Computed values

monoclinic LiPdF₅ (C2/c) was studied in r2SCAN shifted to the HSE06 gap, where its long-wavelength refractive index equals 1.75, its electronic dielectric constant equals 3.08, its refractive index at a wavelength of 589 nm equals 1.83, its Δn(λ → ∞) equals 0.079, its Δn at 589 nm equals 0.151 and its direct absorption edge (α = 1 μm⁻¹) equals 2.69 eV.

Within r2SCAN meta-GGA, Sr2MgPd3Zn4 (P-4m2) is found to have a reflectivity for light of wavelength 450 nm of 56 %, a reflectivity for light of wavelength 550 nm of 71 %, a reflectivity for light of wavelength 633 nm of 73 % and a reflectivity for light of wavelength 650 nm of 74 %.

Within r2SCAN meta-GGA, cubic NiRh₅S₈ (F4̄3m) is found to have a Drude plasma frequency of 2.65 eV, an RMS Fermi velocity of 2.65 ×10⁵ m/s and a ρ·λ of 21.5 ×10⁻¹⁶ Ω m².

Within r2SCAN meta-GGA, tetragonal Sr₂MgAl (P4/mmm) is found to have a Drude plasma frequency of 4.13 eV, an RMS Fermi velocity of 5.71 ×10⁵ m/s, a ρ·λ of 18.2 ×10⁻¹⁶ Ω m², a minimum unscreened plasma frequency of 3.58 eV, a maximum plasma energy ħω_p of 4.39 eV and a ρλ product along the best axis of 15.9 ×10⁻¹⁶ Ω m².

rhombohedral Ba₂Pd₆CuP (R3̄m) was studied in r2SCAN meta-GGA, where its Bader volume averaged over Ba sites equals 25.4 Å3, its Bader volume averaged over Pd sites equals 21.0 Å3, its Bader volume averaged over Cu sites equals 13.5 Å3 and its Bader volume averaged over P sites equals 15.4 Å3.

rhombohedral Ca₂NiGe (R3m) was studied in r2SCAN+rVV10, where its reflection dip wavelength λ_dip equals 510 nm and its dip reflectivity R_dip equals 35 %.

trigonal BiCrTeO₆ (P3̄1c) was studied in r2SCAN+U, where its G equals 71.5 GPa, its Young's modulus E equals 185 GPa, its Poisson's coefficient ν equals 0.30, its density ρ equals 6.95 g/cc, its inverse volume compressibility equals 147 GPa and its AU equals 0.51.

cubic MnFeNiSn (F4̄3m) was studied in r2SCAN meta-GGA, where its Mn-site μ_spin magnitude (incl. SOC) equals 3.54 μB, its Ni-site μ_spin magnitude (incl. SOC) equals 0.43 μB and its net spin magnetisation including spin-orbit coupling equals 4.63 μB per formula unit.